Calculated properties

According to r²SCAN+rVV10, Pb3CdZn2O6(OH)6 (Pnc2) has an incompressibility of 132 GPa.

At the r²SCAN+rVV10 level, Nb2Fe3Ge (P63/mmc) shows an incompressibility of 180 GPa.

According to r²SCAN+rVV10, InSn3Sb (Cm) has an incompressibility of 44 GPa.

At the r²SCAN level, TaBeB (P-6m2) shows an incompressibility of 255 GPa.